cubic RuRhAl₂(110) in Fm3̄m, #225, film 4.2 angstroms in thickness / r²SCAN / average distance from each atom to its closest neighbor 2.527 Å / slab thickness between the outermost nuclei 2.093 Å / separation of the closest pair of atoms 2.525 Å
rhombohedral Sc₂SbS(112̄0) in R3m, #160, film 7.4 angstroms in thickness / r²SCAN / average distance from each atom to its closest neighbor 2.585 Å / slab thickness between the outermost nuclei 6.558 Å / separation of the closest pair of atoms 2.470 Å
rhombohedral Ba₂Au₆ZnGa(101̄0) in R3̄m, #166, film 7.9 angstroms in thickness / r²SCAN / average distance from each atom to its closest neighbor 2.709 Å / slab thickness between the outermost nuclei 6.947 Å / separation of the closest pair of atoms 2.527 Å
rhombohedral Nb₇Mn₆(101̄1) in R3̄m, #166, film 12.6 angstroms in thickness / r²SCAN / average distance from each atom to its closest neighbor 2.596 Å / slab thickness between the outermost nuclei 12.62 Å / separation of the closest pair of atoms 2.470 Å
tetragonal BaSrMg₂Bi₄(100) in I4mm, #107, film 6.9 angstroms in thickness / PBEsol / average distance from each atom to its closest neighbor 3.098 Å / slab thickness between the outermost nuclei 5.094 Å / separation of the closest pair of atoms 2.787 Å
tetragonal Sn₄GeSe₅(110) in I4, #79, film 13.1 angstroms in thickness / PBEsol / average distance from each atom to its closest neighbor 2.724 Å / slab thickness between the outermost nuclei 11.44 Å / separation of the closest pair of atoms 2.571 Å
tetragonal Sr₂AlO₄(001) in I4/mmm, #139, film 6.2 angstroms in thickness / r²SCAN / average distance from each atom to its closest neighbor 2.100 Å / slab thickness between the outermost nuclei 3.847 Å / separation of the closest pair of atoms 1.893 Å
SrAgCrTe3 in P21/m, (010) surface, 8.4 Å film / r²SCAN / average distance from each atom to its closest neighbor 2.774 Å / slab thickness between the outermost nuclei 7.914 Å / separation of the closest pair of atoms 2.612 Å
Mg2Cd2S3Se in Cm, (010) surface, 4.1 Å film / HSE06 / average distance from each atom to its closest neighbor 2.409 Å / slab thickness between the outermost nuclei 3.106 Å / separation of the closest pair of atoms 2.365 Å
tetragonal Nb₂MnSi₂(100) in P4/mbm, #127, film 12.6 angstroms in thickness / r²SCAN (remark: not the ground state) / average distance from each atom to its closest neighbor 2.483 Å / slab thickness between the outermost nuclei 11.65 Å / separation of the closest pair of atoms 2.367 Å
tetragonal WSi₂C₃(100) in I4̄m2, #119, film 9.3 angstroms in thickness / r²SCAN / average distance from each atom to its closest neighbor 1.870 Å / slab thickness between the outermost nuclei 8.045 Å / separation of the closest pair of atoms 1.771 Å
tetragonal LaCuCoP₂(100) in I4̄m2, #119, film 5.9 angstroms in thickness / PBEsol / average distance from each atom to its closest neighbor 2.349 Å / slab thickness between the outermost nuclei 4.459 Å / separation of the closest pair of atoms 2.132 Å
BaAuSbTe3 in P21/m, (010) surface, 11.1 Å film / r²SCAN / average distance from each atom to its closest neighbor 2.866 Å / slab thickness between the outermost nuclei 9.949 Å / separation of the closest pair of atoms 2.664 Å
VPt3 in P21/m, (100) surface, 9.4 Å film / r²SCAN / average distance from each atom to its closest neighbor 2.627 Å / slab thickness between the outermost nuclei 7.952 Å / separation of the closest pair of atoms 2.532 Å
tetragonal Ti₂RuAu(110) in P4/mmm, #123, film 8.6 angstroms in thickness / r²SCAN / average distance from each atom to its closest neighbor 2.608 Å / slab thickness between the outermost nuclei 6.520 Å / separation of the closest pair of atoms 2.499 Å
tetragonal Sc₄FeCo₃(100) in I4/mmm, #139, film 4.3 angstroms in thickness / r²SCAN / average distance from each atom to its closest neighbor 2.509 Å / slab thickness between the outermost nuclei 2.761 Å / separation of the closest pair of atoms 2.443 Å
trigonal InAlBP₃(112̄0) in P3m1, #156, film 5.6 angstroms in thickness / HSE06 / average distance from each atom to its closest neighbor 2.168 Å / slab thickness between the outermost nuclei 4.722 Å / separation of the closest pair of atoms 1.840 Å
tetragonal ScTiAg₄(101) in P4/mmm, #123, film 12.8 angstroms in thickness / r²SCAN / average distance from each atom to its closest neighbor 2.823 Å / slab thickness between the outermost nuclei 11.77 Å / separation of the closest pair of atoms 2.800 Å
trigonal RbMgCrF₆(112̄0) in P312, #149, film 10.5 angstroms in thickness / HSE06 / average distance from each atom to its closest neighbor 1.978 Å / slab thickness between the outermost nuclei 10.05 Å / separation of the closest pair of atoms 1.803 Å
La6AuAg2 in P-3m1, (10-11) surface, 8.5 Å film / PBEsol / average distance from each atom to its closest neighbor 3.011 Å / slab thickness between the outermost nuclei 6.814 Å / separation of the closest pair of atoms 2.885 Å
cubic V₄AgTe₈(001) in F4̄3m, #216, film 16.3 angstroms in thickness / r²SCAN / average distance from each atom to its closest neighbor 2.691 Å / slab thickness between the outermost nuclei 14.66 Å / separation of the closest pair of atoms 2.578 Å
tetragonal Mg₄NiCu(101) in P4/mcc, #124, film 8.0 angstroms in thickness / r²SCAN / average distance from each atom to its closest neighbor 2.518 Å / slab thickness between the outermost nuclei 6.693 Å / separation of the closest pair of atoms 2.332 Å
orthorhombic Na₃Ca₂TaO₆(001) in Fddd, #70, film 9.8 angstroms in thickness / HSE06 / average distance from each atom to its closest neighbor 2.132 Å / slab thickness between the outermost nuclei 8.015 Å / separation of the closest pair of atoms 1.949 Å
orthorhombic MgSn₂Sb₂(010) in Cmc2₁, #36, film 8.6 angstroms in thickness / r²SCAN / average distance from each atom to its closest neighbor 2.905 Å / slab thickness between the outermost nuclei 6.309 Å / separation of the closest pair of atoms 2.848 Å
orthorhombic FePd₅(010) in Cmmm, #65, film 5.7 angstroms in thickness / PBEsol / average distance from each atom to its closest neighbor 2.649 Å / slab thickness between the outermost nuclei 3.670 Å / separation of the closest pair of atoms 2.645 Å
cubic ytterbium dodecaboride(001) in Fm3̄m, #225, film 7.5 angstroms in thickness / r²SCAN / average distance from each atom to its closest neighbor 1.741 Å / slab thickness between the outermost nuclei 5.966 Å / separation of the closest pair of atoms 1.636 Å
hexagonal TeAsCl in P6₃mc, #186, free-standing 2D crystal, 5-layer stack / r2SCAN+D3(BJ) / average distance from each atom to its closest neighbor 2.753 Å / thickness between the outermost atoms 28.14 Å / average spacing between neighboring layers 6.244 Å
SrIrO4 in C2/c, (001) surface, 5.1 Å film / r²SCAN / average distance from each atom to its closest neighbor 1.943 Å / slab thickness between the outermost nuclei 4.499 Å / separation of the closest pair of atoms 1.778 Å
cubic Co₄GaSe₈(001) in F4̄3m, #216, film 5.0 angstroms in thickness / r²SCAN / average distance from each atom to its closest neighbor 2.304 Å / slab thickness between the outermost nuclei 3.057 Å / separation of the closest pair of atoms 2.241 Å
tetragonal ScMnSi(100) in P4/nmm, #129, film 5.6 angstroms in thickness / PBEsol / average distance from each atom to its closest neighbor 2.473 Å / slab thickness between the outermost nuclei 3.618 Å / separation of the closest pair of atoms 2.351 Å
ScMo2Al4 in I4/mmm, (101) surface, 4.1 Å film / r²SCAN / average distance from each atom to its closest neighbor 2.586 Å / slab thickness between the outermost nuclei 2.516 Å / separation of the closest pair of atoms 2.241 Å
monoclinic MgNi₆In₅(100) in C2/m, #12, film 6.5 angstroms in thickness / r²SCAN / average distance from each atom to its closest neighbor 2.619 Å / slab thickness between the outermost nuclei 4.799 Å / separation of the closest pair of atoms 2.554 Å